{"formula": "zinc orthotellurate", "sg": "R3", "case": "-1.2% biaxial strain in the (0001) plane", "xc": "PBE+D3(BJ)", "calculated band gap E_g [eV]": 1.15}
{"formula": "Li4 Mn2 O5", "sg": "Fddd", "xc": "PBE+U", "heat of formation [eV/atom]": -2.14}